Computed values

monoclinic Hf₄N₃ (C2/m, no. 12), (001)-plane biaxial strain: -3% / DFT-PBEsol / calculated E_g: 0.00 eV